First-principles data

Formula & Space group & Case & Theory & Remark & Surface energy γ [J m-2] \\
\hline
Mg2NbN3 & Cmcm & (100) surface & r2SCAN+rVV10 & - & 1.3 \\
tetragonal Ti$_2$WSi$_2$ & No. 127 & (2 2 1) slab & r2SCAN & - & 2.4 \\
hexagonal ScFe$_6$Sn$_6$ & No. 191 & (10$\bar{1}$1) slab & r2SCAN & - & 1.1 \\
orthorhombic Zr$_2$Zn$_2$In & No. 65 & (0 4 1) slab & r2SCAN & - & 1.6 \\
monoclinic Cs$_{12}$PbHg$_{11}$Sb$_{12}$Se$_{36}$ & No. 8 & (1 1 $\bar{1}$) slab & r2SCAN & - & 0.1 \\
hexagonal BaPt$_3$Cu$_2$ & No. 191 & (11$\bar{2}$1) slab & r2SCAN & - & 1.4 \\
tetragonal CoPdP & No. 129 & (0 0 1) slab, spin-restricted & r2SCAN & - & 1.5 \\
orthorhombic Ag$_7$CuCr$_8$Hf$_8$S$_{32}$ & No. 42 & (0 0 1) slab & r2SCAN & - & 0.6 \\
tetragonal AgCd$_2$AlTe$_4$ & No. 82 & (1 0 3) slab & r2SCAN+rVV10 & - & 0.5 \\
tetragonal CoPt$_2$ & No. 141 & (1 1 6) slab & r2SCAN & - & 1.7 \\
K2B2Se7 & C2/c & (010) surface & r2SCAN & - & 0.2 \\
cubic Rh$_2$ZnSi & No. 225 & (1 1 0) slab & r2SCAN & - & 1.4 \\
monoclinic SrMg$_9$Ag$_3$ & No. 12 & (1 3 1) slab & r2SCAN & - & 0.8 \\
orthorhombic Tl$_2$MgTe$_2$ & No. 72 & (1 0 0) slab & r2SCAN & - & 0.2 \\
cubic Zn$_3$N$_2$ & No. 206 & (1 1 0) slab & r2SCAN & - & 1.1 \\
orthorhombic Ca$_4$HfTiO$_8$ & No. 58 & (1 0 1) slab & r2SCAN & - & 0.9 \\
triclinic Bi$_{12}$MnIn$_3$O$_{28}$ & No. 1 & (0 1 0) slab & r2SCAN & - & 0.7 \\
AlB2-type TaB$_2$ & - & (11$\bar{2}$2) slab & r2SCAN & - & 1.7 \\
tetragonal LiAgIn$_2$Te$_4$ & No. 82 & (1 1 0) slab & r2SCAN+rVV10 & - & 0.4 \\
monoclinic Sc$_5$Zr$_4$N$_{10}$ & No. 12 & (0 1 0) slab & r2SCAN & - & 1.3 \\
double perovskite Ca$_2$ScTaO$_6$ & - & (0 0 1) slab & PBEsol & - & 1.3 \\
Ti5ZnGa3 & P63/mcm & (10-11) surface & r2SCAN & - & 1.9 \\
Ni-diopside (CaNiSi$_2$O$_6$) & - & (1 1 0) slab & r2SCAN+U & - & 1.1 \\
triclinic NaCu$_5$Br$_{12}$ & No. 2 & (0 0 1) slab & r2SCAN+rVV10 & - & 0.1 \\
Co6Sn2B & Fm-3m & (100) surface & r2SCAN & - & 1.6 \\
In5Sn2Bi5 & C2/m & (11-1) surface & r2SCAN+rVV10 & - & 0.4 \\
tetragonal ScGa$_3$(NO$_2$)$_4$(NO$_3$)$_{16}$ & No. 82 & (0 0 1) slab & r2SCAN+rVV10 & may be polar & 0.2 \\
monoclinic Ta$_5$Nb$_5$Mo$_2$ & No. 12 & (1 1 $\bar{2}$) slab & r2SCAN & - & 2.7 \\
Ba2ZnTeO6 & Fm-3m & (100) surface & r2SCAN & - & 1.2 \\
monoclinic TiTa$_5$C$_6$ & No. 12 & (1 0 $\bar{1}$) slab & r2SCAN & - & 1.8 \\
Hf3Te4 & P63/m & (21-30) surface & r2SCAN & - & 0.7 \\
orthorhombic LiCN & No. 62 & (1 0 0) slab & r2SCAN & - & 0.2 \\